When LaYC$_{4}$ in Cmmm, no. 65 is calculated with r²SCAN, the mass per unit volume is 4.884 g cm⁻³, the average nearest-neighbor distance is 1.710 Å, the mean interatomic distance between yttrium and its 10 nearest neighbouring atoms is 2.737 Å and the mean interatomic distance between lanthanum and its 10 nearest neighbouring atoms is 2.738 Å. We ran LDA on Sc3Pd2Cu in P4/mmm (remark: doubtful: it includes the strain energy of another functional's geometry) and found that its formation energy from the elements is -0.69 eV atom⁻¹. When LaAlSe$_{2}$ in Pmn2$_{1}$, no. 31 is calculated with HSE06, the transverse elastic wave velocity in the polycrystal is 2.678 km/s and the Θ$_{D}$ (elastic) is 304.5 K. When ordered Mg$_{0.4}$Zn$_{0.6}$S in Imm2, no. 44 is calculated with r²SCAN, the average electronic part of the relative permittivity is 4.689 and the isotropically averaged refractive index n(λ → ∞) is 2.166. When CaPt3Ga4 in P4/mmm is calculated with HSE06, the theoretical band gap is 0.00 eV. When MoV$_{2}$S$_{6}$ in R-3, no. 148 is calculated with rVV10, the elastic stiffness constant C$_{33}$ is 49.73 GPa, the elastic stiffness constant C$_{44}$ is 14.62 GPa and the Poisson's ratio ν$_{H}$ in the Hill approximation is 0.237. When Ba$_{2}$CuAgCd$_{2}$S$_{5}$ in Cm, no. 8 is calculated with GW (G0W0@r2SCAN), the theoretical direct band gap is 1.886 eV. When Hf2InC MAX phase in P63/mmc (at 12 GPa) is calculated with HSE06, the V/N is 16.4 Å³ per atom.